DFT results

[r²SCAN] tetragonal CsBa2Sr2Ca2H5S4(101) slab [I4/mmm]: surface energy per unit area = 0.58 J/m²